Computed values

Crystal & Space group & System & Method & Remark & Result & expt. \\
\hline
inverse Heusler Ti₂FeGa & - & - & DFT-r2SCAN & - & formation enthalpy -0.10 eV atom⁻¹ & - \\
C₁₀H₉BrClNO₂ & P2₁ & at 2 GPa & HSE06+D3 & - & theoretical E_gap 4.86 eV & - \\
V₅S₄ & I4/m & - & PBEsol+DMFT & - & largest persistent d-electron local moment in the paramagnet 0.219 μB; largest equal-time local magnetic moment of any d shell 1.856 μB; quasiparticle mass enhancement factor m*/m_b 1.308 & - \\
Cs3RbCl4 & Im-3m & - & DFT (LDA) & - & formation enthalpy -2.16 eV atom⁻¹ & - \\
YNiMn & Pmma & - & PET-OMat-S (machine-learned potential) & - & volume per atom 17.5 Å3/atom & - \\
Hf₂Ga₂C & R3̄m & - & PET-MAD-S 1.6 (machine-learned potential) & - & bulk modulus B_0 112 GPa & - \\
CaCd₃Se₂Te₂ & P3m1 & - & DFT-HSE06 & - & volume per atom 33.9 Å3/atom & - \\
1T-TiSe₂ & - & +1.5% uniaxial strain along [11-20] & r2SCAN+D3(BJ) & - & a-axis length 3.543 Å; unit-cell parameter c 6.001 Å; D_calc 5.193 g/cm^3; ⟨d_NN⟩ 2.543 Å; minimum distance from Se to its nearest neighbors 2.543 Å; longest Se–neighbour distance in the first coordination sphere 2.555 Å & unstrained TiSe2 (CdI2 type, P-3m1): a = 3.548, c = 5.998 Å; unstrained TiSe2 (hexagonal, P-3m1): density 5.26 g/cm³ \\
HfTa₂Zn₃ & P4/mmm & - & SOGGA11 & - & volume per atom 17.5 Å3/atom & - \\
Nb₄Mo₂Co₇ & R3m & +1.2% biaxial strain in the (0001) plane & DFT-PBEsol & - & ε_zz (z normal to the (0001) plane) -0.807 % & - \\
TaTiNbMo₅ & I4mm & - & DFT-PBEsol & - & volume per atom 15.8 Å3/atom & - \\
In₃AlP₂Sb₂ & P3m1 & -0.5% biaxial strain in the (10-10) plane & DFT-r2SCAN & - & unit-cell parameter c 14.24 Å; D_calc 4.903 g/cm^3; ⟨d_NN⟩ 2.584 Å; minimum distance from In to its nearest neighbors 2.557 Å; longest In–neighbour distance in the first coordination sphere 2.825 Å; ε_zz (z normal to the (101̄0) plane) 0.457 % & - \\
LaSn₂BiO₆ & R3̄ & +1.5% uniaxial strain along [11-20], other dimensions held & DFT-r2SCAN & - & strain-induced change in total energy 0.859 meV per atom; stress along the uniaxial loading direction (positive for tension) 1.468 GPa & - \\
BeAs2 & C2/c & at 8 GPa & DFT-r2SCAN & doubtful & average electron effective mass 0.38 m_0 & - \\
Nb3WTi2C6 & C2/m & - & DFT-PBEsol & - & density of states within about 0.4 eV of the Fermi energy 0.345 states/eV per atom & - \\
MgCd₄S₄Te & I4̄m2 & - & MACE-MPA-0 (machine-learned potential) & - & bulk modulus B_0 48 GPa & - \\